Simulation summary

crystal	system	theory	remark	result
Mo (110), bare	(ethylcyclopentadienyl)(pyrrolyl)ruthenium adsorbed, 1.12 nm² surface unit cell	rev-vdW-DF2//r²SCAN+rVV10	this method missed its lab check on desorption; the adsorbed molecule has a nearly broken bond	molecular E_ads, negative for exothermic adsorption -4.16 eV
a 3-layer stack of H-MoTe2 in AbA BcB AbA stacking	sites lettered from the bottom, anions in capitals	rev-vdW-DF2 with spin-orbit coupling	not checked against measurements	mean electrostatic potential at the atomic positions in layer 2 referenced to that in layer 1 (bottom layer counted first) -45.1 mV; mean electrostatic potential at the atomic positions in layer 3 referenced to that in layer 2 (bottom layer counted first) 45.1 mV
NH₃ on amorphous HfO₂ with fluorine at 6.7 per nm²	non-dissociative adsorption, θ = 0.84 nm⁻²	RPBE-D3//r²SCAN+rVV10	not checked against measurements; one small patch, and a learned potential made the glass; the surface is metastable, as it has a lower form; a bond of the surface opens	adsorption energy, negative when adsorption is favourable -1.43 eV
amorphous InGaZnO4	O atom (neighbours Zn at 2.03 Å (which has 5 O), In at 2.04 Å (4 O), Zn at 2.04 Å (4 O), Zn at 2.15 Å (4 O); 2.38 Å from the defect) at an O vacancy holding one H (charge +1; as H on metal; the missing O was bonded to 1 In, 1 Ga and 1 Zn; nearest metals Ga at 1.8 Å, Zn at 2.1 Å, In at 2.4 Å, Zn at 3.0 Å and Ga at 3.5 Å)	r2SCAN	not checked against measurements; a learned potential made the glass; includes a lasting rearrangement of the glass; without the cell's charged background, about 0.2 eV higher per unit of positive charge; with the core hole its sign may differ	initial-state chemical shift of the O 1s binding energy from its mean in the defect-free film 0.52 eV; initial-state oxygen 1s core-electron binding energy minus that of the same atom without the defect 0.83 eV